Calculated properties

crystal & space group & theory & remark & result \\
\hline
Ta$_2$CN & I4$_1$/amd, tetragonal & revTPSS & doubtful: it includes the strain energy of another functional's geometry & E$_{form}$ -0.85 eV atom⁻¹ \\
ScHfP$_2$ & P4/mmm, tetragonal & DFT-PBEsol & - & volume per atom 17.6 A^3/atom \\